DFT results

We ran MS2 on ZrCuAl5 in P4/mmm and found that its formation energy is -0.28 eV/atom.
We ran vdW-DF-cx on AuNbF6 in Fm-3m and found that its volume is 21.3 Å³/atom.
We ran GGA-PBEsol on alpha-cristobalite silicon dioxide in P4_12_12 (-1% (110) biaxial strain) and found that its energy relative to the unstrained cell is 0.369 meV/atom and its mean in-plane stress, positive in tension is -0.409 GPa.
We ran r²SCAN on InGa3Al4As8 in R3m (using the InGa3Al4P8 cell parameters) and found that its calculated smallest direct gap is 1.428 eV.
When Mg2ScPd2 in C2/m (uniaxial strain ε = -0.8% along [001]) is calculated with r²SCAN, the volume is 17.6 Å³/atom.
We ran GGA-PBEsol on Zr2TaSi2 in P4/mbm and found that its lowest optical phonon at the zone centre (negative if imaginary) is 98.76 cm⁻¹, its resistivity from phonons at 300 K (in the basal plane) is 13.78 μΩ cm, its resistivity from phonons at 300 K (along c) is 14.13 μΩ cm, its electron-phonon coupling constant λ is 0.167 and its electrons' mean free path at 300 K is 13.86 nm.
When aluminium niobate in P2/c is calculated with DD-r2SCANH, the calculated band gap is 5.55 eV.
We ran r²SCAN on Cu3PtNi2 in P3m1 and found that its formation energy is 0.01 eV/atom.
When CsCdSb in P63/mmc is calculated with TM, the formation energy is -0.35 eV/atom.
We ran TASK on Sc2In2AlN5 in R3m (at 2 gigapascals) and found that its calculated smallest direct gap is 3.368 eV.
When CaLaNiCu in Amm2 is calculated with SevenNet-0 (machine-learned potential), the bulk modulus is 50 GPa.
Measurements on Si (P63/mmc) find a = 3.8, c = 6.28 Å (δ-Si, α-La type, decompressed from β-Si). Measurements on Si (Fd-3m) find a density of 2329 kg/m³ (293 K). When hexagonal diamond Si in P63/mmc is calculated with r²SCAN, the lattice constant a is 3.830 Å, the lattice constant c is 6.335 Å, the density is 2.318 g/cm³, the mean distance to the nearest neighbour is 2.351 Å, the shortest distance from Si to its first shell of neighbours is 2.351 Å and the longest distance from Si to its first shell of neighbours is 2.369 Å.
When La2SeF2Cl2 in R-3m (uniaxial strain ε = +1.2% along [1-100]) is calculated with optB88-vdW, the calculated band gap is 2.60 eV.
We ran rSCAN on CaInSnH in P3m1 and found that its volume is 23.0 Å³/atom.
When W2RuIr in I4/mmm is calculated with optB88-vdW, the density of states within about 0.2 eV of the Fermi level is 0.794 states/eV per atom and the mean Fermi velocity is 5.862 10⁵ m/s.
When LuBiO2I2 in P4mm is calculated with rVV10, the mean electron effective mass is 0.24 m_e.